First-principles data

When an O_3≡Si• defect near the SiO2/Si(001) interface (model 2) (2.6 Å into the amorphous SiO2 from interface 1) is calculated with DFT-HSE06 (remark: one site in one model; this method missed its lab check), the a_iso (29Si, atom with the most spin, q = 0) is -1140.9 MHz.
We ran DFT-HSE06 on a regular Si-Si bond with added F near the interface of Si4O5N2 on Si(001) (1.0 Å into the Si from interface 1) (remark: one site in one model; the defect moves or rebonds away from this site; this method missed its lab check) and found that its a_iso (29Si, atom with the most spin, q = 0) is -109.8 MHz.
We ran DFT-HSE06 on an O vacancy with added H near the interface of nitrided SiO2 on the polar faces of 4H-SiC (0.9 Å into the amorphous SiO2 from interface 1, the Si face, (0001), of 4H-SiC against nitrided SiO2) (remark: one site in one model; the passivant doesn't stay bonded at the defect; the defect moves or rebonds away from this site; this method missed its lab check) and found that its a_iso (29Si, atom with the most spin, q = +2) is -446.6 MHz.
When a Si dangling bond (backed by two Si and one O) near the interface of Al-doped HfO2/SiO2 on Si(001) (0.6 Å into the Si from interface 1, the upper (001) face of Si against SiO2) is calculated with DFT-HSE06 (remark: one site in one model; this method missed its lab check), the a_iso (29Si, atom with the most spin, q = 0) is -475.8 MHz.